Calculated properties

## ordered Al0.625Ga0.375P0.5As0.5 (Cm, No. 8)
HSEsol results
remark: doubtful: it includes the strain energy of another functional's geometry
energy of mixing from Ga2PAs and Al2PAs in the P21/m structure: -7.677 meV/atom